Simulation summary

## Ga (space group Fm-3m), no spin
r2SCAN results
heat of formation: 0.14 eV atom⁻¹

## Cu2ZnSiSe2S2 (space group C2, no. 5)
r2SCAN results
heat of formation: -0.58 eV atom⁻¹

## α-MnMoO4-type chromium vanadate
r2SCAN+U results
heat of formation: -2.35 eV atom⁻¹

## thiospinel copper thiochromite
r2SCAN results
heat of formation: -0.89 eV atom⁻¹

## Nb5Ni4P4 (space group I4/m)
r2SCAN results
heat of formation: -0.93 eV atom⁻¹

## MnGaF5 (space group C2/c, no. 15)
r2SCAN+U results
heat of formation: -2.92 eV atom⁻¹

## TiV2O4 (space group Fd-3m, no. 227)
r2SCAN+U+rVV10 results
heat of formation: -2.69 eV atom⁻¹

## HfZr2C3 (space group P-3m1, no. 164)
r2SCAN results
heat of formation: -1.03 eV atom⁻¹

## GaGeTe (space group R-3m)
vdW-DF-cx results
heat of formation: -0.20 eV atom⁻¹

## CeCo4B4 (space group P42/nmc, no. 137)
r2SCAN results
heat of formation: -0.39 eV atom⁻¹

## orthorhombic CsCu5S3
r2SCAN results
heat of formation: -0.48 eV atom⁻¹

## Sr4Hf3O10 (space group I4/mmm, no. 139)
r2SCAN results
heat of formation: -3.54 eV atom⁻¹

## pyrochlore Y2Mn2O7
HSE06 results
heat of formation: -2.67 eV atom⁻¹

## Fe2Co3Ga (space group P-3m1, no. 164)
r2SCAN results
heat of formation: -0.25 eV atom⁻¹

## MgCuP (space group F-43m)
r2SCAN results
heat of formation: -0.40 eV atom⁻¹

## Ba5Sb2O2 (space group P4/mmm)
r2SCAN+rVV10 results
heat of formation: -2.00 eV atom⁻¹